Calculated properties

the gas-phase reaction HfF4(NCMe) → HfF4 + MeCN, NCMe: acetonitrile
functional: a collision-limit estimate on ωB97M(2)//PBE0-D3(BJ)
remark: not checked against measurements
log10 of an upper bound on the high-pressure rate constant in s⁻¹ at 200 °C: 8.3
log10 of an upper bound on the high-pressure rate constant in s⁻¹ at 300 °C: 9.8
log10 of an upper bound on the high-pressure rate constant in s⁻¹ at 400 °C: 10.9